Computed values

amorphous InGaZnO4 of low density (5.24 g/cm³), Ga atom (bonded to 4 O; 3.11 Å from the defect) at an O vacancy (charge 0; the missing O was bonded to 2 In and 1 Zn; nearest metals In at 1.8 Å, Zn at 2.1 Å, In at 2.5 Å, Ga at 3.1 Å and Ga at 3.6 Å) by DFT (r2SCAN) (remark: not checked against measurements; a learned potential made the glass; with the core hole its sign may differ) → Ga 1s BE shift (initial state only) vs. mean Ga BE of the defect-free film -0.45 eV, initial-state chemical shift of the Ga 1s XPS binding energy from the same atom's defect-free value 0.18 eV